Simulation summary

| formula | space group | case | theory | enthalpy of formation [eV/atom] | measured |
|---|---|---|---|---|---|
| YAB (YAB) | R32, no. 155 | - | DFT-r2SCAN | -3.08 | - |
| CaBiF7 | P21212 | - | DFT-r2SCAN | -2.76 | - |
| tetragonal Ni2LuGe2 | I4/mmm, no. 139 | - | DFT-r2SCAN | -0.65 | - |
| trigonal MnNb2O6 (manganese niobate) | P-31m, no. 162 | - | r2SCAN+U | -2.78 | - |
| cubic perovskite PdEuH3 | - | - | DFT-r2SCAN | -0.59 | - |
| CrSi | P213 | - | DFT-r2SCAN | -0.17 | formation enthalpy = -60.41 kJ/mol (298.15 K) |
| rhombohedral WFeMg2O6 | R32, no. 155 | - | r2SCAN+U | -2.35 | - |
| BaCdZn | Pnma | - | DFT-r2SCAN | -0.28 | - |
| cubic AgTl2SbSe3 | P213, no. 198 | - | r2SCAN+rVV10 | -0.30 | - |
| monoclinic SrBr2 (strontium bromide) | P21/c, no. 14 | - | DFT-r2SCAN | -2.42 | SrBr2 (P4/n): formation enthalpy = -715.9 kJ/mol, or -2.473 eV/atom (298 K) |
| VMoO5 | P4/n | - | r2SCAN+U+rVV10 | -2.13 | - |
| orthorhombic YbCsI3 | Pnma, no. 62 | - | DFT-r2SCAN | -1.78 | - |
| tetragonal ordered K1.6Na0.4O | I4/m, no. 87 | spin polarisation off | DFT-r2SCAN | -1.18 | - |
| cubic Os2CsO6 | Fd-3m, no. 227 | - | DFT-r2SCAN | -1.36 | - |
| Co2Cl5 | C2/m | - | r2SCAN+U+rVV10 | -0.83 | - |
| orthorhombic BaRaSiS4 | Pnma, no. 62 | - | r2SCAN+rVV10 | -1.89 | - |
| hexagonal ReCuN2 | P-6m2, no. 187 | - | DFT-r2SCAN | -0.17 | - |
| triclinic NiCs4O5 | P-1, no. 2 | - | r2SCAN+U | -1.19 | - |
| monoclinic VMnCu2S4 | Pm, no. 6 | - | DFT-r2SCAN | -0.79 | - |
| tetragonal Ni4KAs3 | P4/mmm, no. 123 | - | DFT-r2SCAN | -0.36 | - |
| LiCoGe | P63/mmc | - | DFT-r2SCAN | -0.10 | - |
| Mg2BeN2 | P21/c | - | DFT-r2SCAN | -0.97 | - |
| Ti7AlH2 | P4/mmm | - | DFT-r2SCAN | -0.25 | - |
| monoclinic BeP2O6 (beryllium metaphosphate) | C2, no. 5 | - | PBE0 | -2.42 | - |
| β-gallium(II) sulfide | P63/mmc, no. 194 | - | DFT-r2SCAN | -0.78 | formation enthalpy = -46.4 kcal/mol (298 K, combustion calorimetry) |
| zinc-blende silver bromide | - | - | r2SCAN+rVV10 | -0.36 | AgBr (rock-salt, Fm-3m): formation enthalpy = -0.5213 eV/atom (298 K) |
| CsHgInF6 | Pmmm | - | r2SCAN+rVV10 | -2.46 | - |
| monoclinic CrK2S2F4 | C2/m, no. 12 | - | r2SCAN+rVV10 | -2.34 | - |
| AcIBr2 | P21/m | - | rev-vdW-DF2 | -1.98 | - |
| Tl5Pd2F13 | I4/mmm | - | DFT-r2SCAN | -1.82 | - |
| rhombohedral CaCN2 (calcium cyanamide) | R-3m, no. 166 | - | DFT-r2SCAN | -1.02 | formation enthalpy = -84 kcal/mol, or -0.911 eV/atom (298 K) |
| hexagonal ReMo3Hf2 | P63/mmc, no. 194 | - | DFT-r2SCAN | -0.24 | - |